DFT-PBEsol gives Hf2HgBBi2 (space group C2/m) a cell volume per atom of 23.3 Å^3/atom.
r2SCAN+U gives LuIG (Lu$_3$Fe$_5$O$_{12}$) a site magnetic moment (max.) of 3.97 μ_B, a magnetization of 0.25 T and an energy by which FM order is favored over the best competing order of -188 meV per magnetic atom. Experimentally, it has a saturation magnetisation of 0.176 T (garnet, 298 K).
DFT (r2SCAN) predicts that NbOsSb (space group F$\bar{4}$3m) has an incompressibility of 196 GPa.
DFT (r2SCAN) predicts that monoclinic YO(OH) has an incompressibility of 116 GPa.